According to r²SCAN, NbO(PO4) (Cc, monoclinic) has a static dielectric constant of 12.2.
According to r2SCAN+U, Reuss's bound at 300 K, Mn5O8 (C2/m) has a Reuss bound on the bulk modulus at T = 300 K calculated with r²SCAN+U of 146.4 GPa.
According to r²SCAN, intermetallic Ca2Pd2Sn (C2/c, monoclinic) has a heat of formation of -0.82 eV atom⁻¹.
At the r²SCAN level, the (013) surface plane of Pr3Cu4Si4 (praseodymium copper silicide) (Immm, orthorhombic) shows a surface formation energy of 1.44 J/m^2.
According to r²SCAN, zinc-blende CdS (F-43m) has a r2SCAN high-frequency relative permittivity of 5.49. Measurements on CdS (F-43m) find an electronic permittivity of 5.27 (zincblende).
According to r2SCAN+rVV10, c-In2O3 has a heat of formation of -1.91 eV atom⁻¹. Measurements on it find a formation enthalpy of -930.9 kJ/mol (298 K).
At the r²SCAN level, Y4Al4O11 (P1) shows a modulus of rigidity (G) of 114 GPa and a tensile modulus of 283 GPa.
According to r²SCAN, the (10-10) surface plane of Hf6CN2 (P-31m, trigonal) has a surface formation energy of 2.26 J/m^2.
At the GW (G₀W₀@r2SCAN) level, LaBN2 (P-1, triclinic) (start: r²SCAN) shows a computed band gap E_g of 3.61 eV.
At the r²SCAN level, ordered Sr1.5Ca1.5Ru2O7 (P1, triclinic) (remark: the magnetic order is undecided) shows a highest magnetic moment on any atom of 1.20 μB, a J_s of 0.31 T, a magnitude of the spin polarization at the Fermi level of 100 % and an energy advantage of parallel spin alignment over the best alternative arrangement of 0.0 meV per magnetic atom.
According to TASK, Cu2Nb4O11 (copper niobium oxide) (Cc, monoclinic) has a computed band gap E_g of 1.29 eV.
At the r²SCAN level, ThCr2Si2-type SmNi2As2 shows a theoretical density of 8.52 g/cm³, a decomposition energy (negative if stable) of 29 meV per atom and a Fermi-level density of states of 0.35 per eV per atom.
According to Boltzmann equation in r2SCAN, Mg4VO5 (magnesium vanadium oxide) (I4/m, tetragonal) has a fraction of the phonon thermal conductivity carried by interband tunneling at 300 K (r2SCAN BTE) of 1.54 % and a mean fractional phonon linewidth ⟨Γ/ω⟩ at T = 300 K from r²SCAN of 0.7 %.
According to r2SCAN+rVV10, InSbTe3 (R3m) has a theoretical density of 5.86 g/cm³, a decomposition energy (negative if stable) of 39 meV per atom and a cohesive energy of 2.83 eV atom⁻¹.
According to r²SCAN, ZrTa2N (zirconium tantalum nitride) (P4/nmm, tetragonal) has a K_0 of 216 GPa.
According to r²SCAN, MgIrO4 (magnesium iridium oxide) (P2_1/c, monoclinic) has a modulus of rigidity (G) of 79 GPa and a tensile modulus of 204 GPa.